First-principles data

compound; space group; method; remark; heat of formation [eV per atom]
trigonal C₆CrMoSi₄; P3m1, No. 156; DFT (LDA); doubtful: it includes the strain energy of another functional's geometry; 0.11
tetragonal intermetallic CaPd₂Zn₂; I4/mmm, No. 139; OFR2; -; -0.51
rhombohedral intermetallic Ta₂W₅; R-3m, No. 166; DFT (LDA); -; -0.10
cubic BrCs₃O₄S; P-43m, No. 215; DFT (r2SCAN); -; -1.87
tetragonal magnesium zinc oxide (Mg₃ZnO₄); P4/mmm, No. 123; LAK; -; -2.68
tetragonal potassium silver fluoride (K₂AgF₅); P4/mmm, No. 123; DFT (r2SCAN); -; -2.11
Al3InNP2As; Pm; DFT (r2SCAN); -; -0.57
monoclinic intermetallic Ni₂PtAu₉; C2/m, No. 12; DFT (r2SCAN); doubtful; 0.07
rhombohedral intermetallic W₄Rh; R-3m, No. 166; DFT-PBEsol; -; 0.17
rhombohedral La₂STe₂; R-3m, No. 166; rVV10; -; -1.64
monoclinic zirconium tantalum niobium silicide (ZrTa₂NbSi₂); Cm, No. 8; mBEEF; doubtful: it includes the strain energy of another functional's geometry; -0.54
PdMn8; I4/mmm; PET-OMat-S (machine-learned potential); -; 0.05